Computed values

Crystal; Symmetry; Method; Elastic shear modulus [GPa]; Young's modulus E [GPa]; Poisson's ratio ν; Density ρ [g/cm³]; Modulus of hydrostatic compression [GPa]; Ranganathan–Ostoja-Starzewski anisotropy index
Cu2PtAl; I-4m2; DFT-r2SCAN; 54.5; 149; 0.37; 11.2; 183; 1.6